Simulation summary

an α-In₂Se₃-type Ga₂Se₃ monolayer (relaxed from a polar start, fourfold metal below and sixfold above) was studied in PBEsol with spin-orbit coupling (remark: not checked against measurements), where its top of the valence band at 0.28 of the distance from Γ to M referred to the vacuum level above equals -6.002 eV and its EC(Γ) − E_vac,top equals -4.995 eV.
a bilayer of WSSe (Se-W-S from the bottom) on WSSe (S-W-Se from the bottom) in AbA BaB stacking (stacking sequence read from the bottom up, capital letters denote anions) was studied in r2SCAN+rVV10 (remark: not checked against measurements), where its valence band maximum at the Γ point with respect to the top-surface vacuum level equals -5.835 eV, its layer 1 character of the valence-band maximum (bottom layer = 1) equals 50 %, its layer 2 character of the valence-band maximum (bottom layer = 1) equals 50 %, its conduction band edge at a fraction 0.55 of the path from Γ to K with respect to the vacuum level above the slab equals -4.271 eV, its fraction of the CBM state localized on layer 1 from the bottom equals 50 % and its fraction of the CBM state localized on layer 2 from the bottom equals 50 %.
Within DFT-PBEsol, 1L-NbOI₂ (NbOI₂-type) (at -2% strain along the metal-oxygen chain axis with the other axis held, relaxed from a polar start) (remark: not checked against measurements; it has no polar well) is found to have a valence band maximum with respect to the top-surface vacuum level of -5.156 eV and a vacuum-aligned CBM (top-side vacuum reference) of -4.554 eV.
Within rev-vdW-DF2, a bilayer of GaSe-type Ga2SSe (Se-Ga-Ga-S from the bottom) on H-MoTe2 in AbA BccB stacking (stacking order: bottom → top, anions: uppercase, in-plane lattices: strained to match) (remark: not checked against measurements) is found to have a valence band maximum with respect to the top-surface vacuum level of -5.447 eV and a vacuum-aligned CBM (top-side vacuum reference) of -4.470 eV.
Within HSE06 on r2SCAN+rVV10 geometries, a 5-layer stack of WSe2 in AbA BaB CbC BcB CbC stacking (stacking sequence read from the bottom up, capital letters denote anions) (remark: not checked against measurements) is found to have a valence band maximum at the Γ point with respect to the top-surface vacuum level of -5.226 eV, a layer 1 character of the valence-band maximum (bottom layer = 1) of 10 %, a layer 2 character of the valence-band maximum (bottom layer = 1) of 36 %, a layer 3 character of the valence-band maximum (bottom layer = 1) of 34 %, a layer 4 character of the valence-band maximum (bottom layer = 1) of 17 % and a layer 5 character of the valence-band maximum (bottom layer = 1) of 3 %.
a MoS₂ monolayer on a polar single-layer CuBiP₂S₆ substrate (2×2-on-1×1 heterostructure, misfit strain in the polar layer, its Cu side in contact, its dipole directed toward MoS₂) was studied in HSE06 on r2SCAN+rVV10 geometries (remark: not checked against measurements), where its valence band maximum relative to the vacuum above (at Γ in the supercell's folded zone) equals -6.281 eV, its layer 1 character of the valence-band maximum (bottom layer = 1) equals 12 %, its layer 2 character of the valence-band maximum (bottom layer = 1) equals 88 %, its conduction band minimum relative to the vacuum above (at K in the supercell's folded zone) equals -4.212 eV, its fraction of the CBM state localized on layer 1 from the bottom equals 0.00 % and its fraction of the CBM state localized on layer 2 from the bottom equals 100 %.
a stack of α-In2Se3 (fourfold side up), α-In2Se3 (fourfold side down) and α-In2Se3 (fourfold side down) (bottom to top) in AcBbA BaAcB AbBcA stacking (stacking sequence read from the bottom up, capital letters denote anions) was studied in r2SCAN+rVV10 (remark: not checked against measurements; rough, as the gap is nearly or fully closed), where its top of the valence band at 0.30 of the distance from Γ to M referred to the vacuum level above equals -6.707 eV, its layer 1 character of the valence-band maximum (bottom layer = 1) equals 0.00 %, its layer 2 character of the valence-band maximum (bottom layer = 1) equals 0.00 %, its layer 3 character of the valence-band maximum (bottom layer = 1) equals 100 %, its EC(Γ) − E_vac,top equals -6.689 eV and its fraction of the CBM state localized on layer 1 from the bottom equals 42 %.
Within optB86b-vdW, monolayer InSe on a polar monolayer of α-In2Se3-type Ga2Te3 (1×1 on 1×1 cells, the polar layer strained to fit, the polar layer's dipole towards InSe, which lies on its fourfold side) (remark: not checked against measurements; rough, as the gap is nearly or fully closed) is found to have a valence band maximum with respect to the top-surface vacuum level of -4.608 eV and a vacuum-aligned CBM (top-side vacuum reference) of -4.632 eV.